Task: estimate the r2SCAN meta-GGA result for rhombohedral SrPd4O8 (R-3m, #166) (+3% equibiaxial strain in (0001), other strain components zero).
Answer: E(ε) − E(0) 21.13 meV/atom and average in-plane normal stress (+ tensile, − compressive) 7.285 GPa

Q: What does PET-MAD-S 1.6 (machine-learned potential) give for Ti8CoIr (P21/m) (+2.25% shear strain between [001] and [100])?
A: The E(ε) − E(0) is 1.379 meV/atom and the shear stress σs is 1.235 GPa.

Task: estimate the PET-OMAD-S (machine-learned potential) result for beta-MgMoO4 (-0.75% equibiaxial strain in (001)).
Answer: E(ε) − E(0) 0.800 meV/atom and average in-plane normal stress (+ tensile, − compressive) -1.280 GPa

Q: What does CHGNet 0.3.0+D3(BJ) (machine-learned potential) give for hexagonal YAuO2 (P6_3/mmc, #194) (-0.5% equibiaxial strain in (0001))?
A: The E(ε) − E(0) is 0.330 meV/atom and the average in-plane normal stress (+ tensile, − compressive) is -0.657 GPa.

Task: estimate the MACE-MPA-0 (machine-learned potential) result for hexagonal Ti4InPbN2 (P-6m2, #187) (-3.6% equibiaxial strain in (0001), other strain components zero).
Answer: E(ε) − E(0) 42.79 meV/atom and average in-plane normal stress (+ tensile, − compressive) -13.72 GPa

Q: What does EAM (force field) give for monoclinic NiPtAu2Ag4 (Pm, #6) (-1.5% equibiaxial strain in (001))?
A: The E(ε) − E(0) is 5.439 meV/atom and the average in-plane normal stress (+ tensile, − compressive) is -3.801 GPa.

Task: estimate the PET-OMat-S (machine-learned potential) result for orthorhombic BaCuZn2 (Cmcm, #63) (uniaxial strain ∥ [100]: +1.5%).
Answer: E(ε) − E(0) 0.723 meV/atom and axial stress under uniaxial loading (tensile positive) 0.669 GPa

Q: What does HSE06 hybrid DFT give for In2Al4PSb5 (Cm) (-3.6% biaxial strain in the (001) plane, other dimensions held) (remark: doubtful: two programs disagree under PBEsol)?
A: The E(ε) − E(0) is 35.24 meV/atom.

Task: estimate the PET-MAD-S 1.6+D3(BJ) (machine-learned potential) result for WMoAs2Br2 (P3m1) (-1% biaxial strain in the (0001) plane).
Answer: E(ε) − E(0) 2.904 meV/atom and average in-plane normal stress (+ tensile, − compressive) -2.260 GPa

Task: estimate the GGA-PBEsol result for orthorhombic InAlPAs (Pmm2, #25) (uniaxial strain ∥ [001]: +3%).
Answer: E(ε) − E(0) 4.247 meV/atom and axial stress under uniaxial loading (tensile positive) 1.972 GPa

Q: What does PET-OMat-S (machine-learned potential) give for beta-MoGe2 (uniaxial strain ∥ [100]: -1.5%)?
A: The E(ε) − E(0) is 2.541 meV/atom and the axial stress under uniaxial loading (tensile positive) is -3.573 GPa.

Q: What does r2SCAN meta-GGA give for InBi (P4/nmm) (+2% uniaxial strain along [110], other dimensions held)?
A: The E(ε) − E(0) is 2.262 meV/atom and the axial stress under uniaxial loading (tensile positive) is 1.094 GPa.

Task: estimate the EAM (force field) result for tetragonal Fe2Co5Ni (I4/mmm, #139) (uniaxial strain ∥ [001]: -3%).
Answer: E(ε) − E(0) 1.243 meV/atom and axial stress under uniaxial loading (tensile positive) -1.003 GPa

Q: What does SevenNet-l3i5 (machine-learned potential) give for monoclinic Cr2W5 (C2/m, #12) (+1.2% equibiaxial strain in (010))?
A: The E(ε) − E(0) is 2.243 meV/atom and the average in-plane normal stress (+ tensile, − compressive) is 1.974 GPa.

Task: estimate the PET-OMat-S (machine-learned potential) result for monoclinic BaTa2S6 (C2/m, #12) (+2% equibiaxial strain in (100), other strain components zero).
Answer: E(ε) − E(0) 6.347 meV/atom and average in-plane normal stress (+ tensile, − compressive) 1.758 GPa

Q: What does r2SCAN meta-GGA give for defect chalcopyrite CdAl2Se4 (I-4) (-0.8% biaxial strain in the (001) plane)?
A: The E(ε) − E(0) is 0.524 meV/atom and the average in-plane normal stress (+ tensile, − compressive) is -0.361 GPa.

Task: estimate the GGA-PBEsol result for monoclinic In5AlGa2PAs7 (Pm, #6) (-4.5% equibiaxial strain in (100)).
Answer: E(ε) − E(0) 40.03 meV/atom and average in-plane normal stress (+ tensile, − compressive) -5.543 GPa

Q: What does vdW-DF2 give for tetragonal Ga2SnTe (I-42d, #122) (uniaxial strain ∥ [100]: +3%)?
A: The E(ε) − E(0) is 2.786 meV/atom and the axial stress under uniaxial loading (tensile positive) is 0.890 GPa.

Task: estimate the GGA-PBEsol result for keatite (SiO2) (P4_32_12, #96) (uniaxial strain ∥ [110]: -4.5%).
Answer: E(ε) − E(0) 5.575 meV/atom and axial stress under uniaxial loading (tensile positive) -2.409 GPa

Q: What does MACE-MPA-0 (machine-learned potential) give for hexagonal Hf6CoSe2 (P-62m, #189) ([1-100] axis strained by +2.4%, remaining dimensions unchanged)?
A: The E(ε) − E(0) is 6.078 meV/atom and the axial stress under uniaxial loading (tensile positive) is 4.225 GPa.

Q: What does PET-MAD-S 1.6 (machine-learned potential) give for TaW3C2N2 (Cm) (-0.8% uniaxial strain along [001])?
A: The E(ε) − E(0) is 1.095 meV/atom and the axial stress under uniaxial loading (tensile positive) is -4.059 GPa.

Q: What does r2SCAN meta-GGA give for tetragonal Sc4SiGeO10 (I-4m2, #119) (+3% [110]/[001] shear strain)?
A: The E(ε) − E(0) is 3.227 meV/atom and the shear stress σs is 2.663 GPa.

Task: estimate the PET-MAD-S 1.6 (machine-learned potential) result for triclinic ZrTi3B2 (P-1, #2) (-0.75% equibiaxial strain in (100)).
Answer: E(ε) − E(0) 1.493 meV/atom and average in-plane normal stress (+ tensile, − compressive) -2.177 GPa

Q: What does PET-OMat-S (machine-learned potential) give for calcite-type InBO3 (uniaxial strain ∥ [1-100]: -2%)?
A: The E(ε) − E(0) is 2.895 meV/atom and the axial stress under uniaxial loading (tensile positive) is -4.160 GPa.

Q: What does HISS give for hexagonal CaRh3Ge2 (P6/mmm, #191) (uniaxial strain ∥ [0001]: -2%)?
A: The E(ε) − E(0) is 4.312 meV/atom and the axial stress under uniaxial loading (tensile positive) is -4.338 GPa.

Task: estimate the PET-MAD-S 1.6 (machine-learned potential) result for orthorhombic TaW2B4 (Immm, #71) (+2.25% [100]/[010] shear strain).
Answer: E(ε) − E(0) 3.807 meV/atom and shear stress σs 5.483 GPa

Task: estimate the DFT-LDA result for hexagonal GeC (P6_3/mmc, #194) (uniaxial strain ∥ [0001]: -3.6%).
Answer: E(ε) − E(0) 3.475 meV/atom and axial stress under uniaxial loading (tensile positive) -1.384 GPa

Q: What does r2SCAN meta-GGA give for orthorhombic TiPd3 (Pmmn, #59) (+3% equibiaxial strain in (001))?
A: The E(ε) − E(0) is 22.39 meV/atom and the average in-plane normal stress (+ tensile, − compressive) is 7.746 GPa.

Q: What does PET-OMat-S (machine-learned potential) give for Cd4SnSe5 (I4/mmm) (+1.5% uniaxial strain along [110])?
A: The E(ε) − E(0) is 1.417 meV/atom and the axial stress under uniaxial loading (tensile positive) is 1.191 GPa.

Q: What does SevenNet-0 (machine-learned potential) give for YScO4 (Cm) (+0.5% biaxial strain in the (001) plane)?
A: The E(ε) − E(0) is 0.374 meV/atom and the average in-plane normal stress (+ tensile, − compressive) is 0.986 GPa.

Task: estimate the PET-OMat-S (machine-learned potential) result for Gd2CN2O2 (P-3m1) (-0.75% biaxial strain in the (0001) plane).
Answer: E(ε) − E(0) 0.973 meV/atom and average in-plane normal stress (+ tensile, − compressive) -1.437 GPa

Q: What does GGA-PBEsol give for tetragonal Ba4Hf3O10 (I4/mmm, #139) (uniaxial strain ∥ [001]: -3%) (remark: doubtful: two programs disagree under PBEsol)?
A: The E(ε) − E(0) is 11.17 meV/atom.